La$_{2}$MgPb (P6$_{3}$/mmc, No. 194)
functional: PBEsol
density of electronic states g(E) within roughly 0.2 eV on either side of the Fermi level: 0.784 states/eV per atom

rock-salt TiN (Fm-3m)
functional: PBEsol
density of electronic states g(E) within roughly 0.2 eV on either side of the Fermi level: 0.403 states/eV per atom
⟨v$_{F}$⟩: 7.315 10⁵ m/s

SnSi$_{3}$C$_{2}$Ge$_{2}$ (Pmm2, No. 25), -2.4% (100) biaxial strain
functional: PBE
density of electronic states g(E) within roughly 0.2 eV on either side of the Fermi level: 0.216 states/eV per atom

Pt3IrAl4 (R3)
functional: r2SCAN
density of electronic states g(E) within roughly 0.2 eV on either side of the Fermi level: 0.431 states/eV per atom

WMoN2 (P-3m1)
functional: PBEsol
density of electronic states g(E) within roughly 0.2 eV on either side of the Fermi level: 0.434 states/eV per atom
⟨v$_{F}$⟩: 7.413 10⁵ m/s

Cu2PbSnS5 (P3m1), at 2 GPa
functional: rSCAN
density of electronic states g(E) within roughly 0.2 eV on either side of the Fermi level: 0.642 states/eV per atom

FeAs (Fm$\bar{3}$m, No. 225)
functional: WC
remark: not the ground state
density of electronic states g(E) within roughly 0.2 eV on either side of the Fermi level: 1.474 states/eV per atom
⟨v$_{F}$⟩: 3.095 10⁵ m/s
DOS spin polarization near E$_{F}$: -64.42 %
largest local spin magnetic moment μ$_{spin}$: 2.275 μ_B
experimental value: FeAs (MnP type, Pnma): ordered moment = 0.5 μB (for Fe, double-helical magnetic order)

Mo4Se3 (R-3m)
functional: LDA
density of electronic states g(E) within roughly 0.2 eV on either side of the Fermi level: 0.597 states/eV per atom

Ni$_{4}$AgCuSn$_{2}$ (P4/mmm, No. 123), -3% (100) biaxial strain
functional: PBE
density of electronic states g(E) within roughly 0.2 eV on either side of the Fermi level: 0.561 states/eV per atom
strain energy per atom: 20.13 meV per atom
average in-plane normal stress (+ tensile, − compressive): -8.132 GPa

Ti2CTe2 (I4/mmm)
functional: LDA
density of electronic states g(E) within roughly 0.2 eV on either side of the Fermi level: 0.964 states/eV per atom
G$_{Hill}$: 30.73 GPa
polycrystalline Young's modulus (Hill): 78.45 GPa
c$_{11}$: 197.9 GPa
c$_{12}$: 61.36 GPa
c$_{13}$: 22.93 GPa

GaBNP (P3m1, No. 156), constrained to the AlBNP lattice
functional: rev-vdW-DF2
density of electronic states g(E) within roughly 0.2 eV on either side of the Fermi level: 0.155 states/eV per atom
⟨v$_{F}$⟩: 11.81 10⁵ m/s

Na$_{2}$F (P$\bar{3}$m1, No. 164)
functional: PBE
remark: doubtful: the cell isn't fully relaxed
density of electronic states g(E) within roughly 0.2 eV on either side of the Fermi level: 0.163 states/eV per atom
⟨v$_{F}$⟩: 8.088 10⁵ m/s